First-principles data

LaZrPd2 [P4/mmm] by DFT-r2SCAN => shear modulus 25.8 GPa, Young's modulus 71.1 GPa, Poisson ratio 0.38, density 8.54 g/cm³, hydrostatic bulk modulus 98.8 GPa, universal anisotropy index 0.79